Simulation summary

## amorphous Ge–Te–S (47 at.% Ge, 23 at.% Te and 30 at.% S)
DFT (r2SCAN) results
remark: a learned potential made the glass
static dielectric constant: 24.1

## amorphous SiMgAlZnOx (Si:Mg:Al:Zn = 54:19:15:12)
DFT (r2SCAN) results
remark: a learned potential made the glass
static dielectric constant: 6.60